{"formula": "low-density a-InGaZnO4 (ρ = 4.75 g/cm³)", "case": "H atom (neighbours In at 1.91 Å (which has 5 O), In at 2.04 Å (5 O); nearest O at 2.49 and 2.52 Å) at an O vacancy holding two H (charge 0; as two H on metals; the missing O was bonded to 2 In and 1 Ga; nearest metals Ga at 1.7 Å, In at 2.0 Å, In at 2.4 Å, Ga at 3.3 Å and Zn at 3.8 Å)", "xc": "r²SCAN", "remark": "such values missed their lab check, which had only other elements; a learned potential made the glass; the sign means little, as η is near 1", "quadrupole coupling C_Q of ²H [MHz]": 0.032, "field-gradient asymmetry η": 0.98}